r2SCAN gives Co1 La6 Ni2 [P2$_{1}$/c] a calculated band gap of 0.00 eV.

r2SCAN+U+rVV10 predicts that MnGe2F6 [C2/c] has a hole mass (at 6° from the normal to the bc plane) of 1.4 m_e, a hole mass (at 6° from c) of 3.4 m_e and a hole mass (along b) of 4.6 m_e.

r2SCAN+U gives B1 Cr1 O4 Sn1 [Pnma] a field gradient Vzz (B) of 2.47 ×10²¹ V/m², a field gradient's asymmetry (B) of 0.05, a quadrupole coupling size (B) of 2.43 MHz and a highest NQR line (B) of 1.21 MHz.

r2SCAN gives Al3 Ni1 Rh2 Zr3 [P$\bar{6}$2m] an interband ε2 (0.5 eV) of 44, an interband ε2 (0.75 eV) of 24, an interband ε2 (1 eV) of 26, an interband ε2 (1.25 eV) of 39, an interband ε2 (1.5 eV) of 32 and an interband ε2 (2 eV) of 28.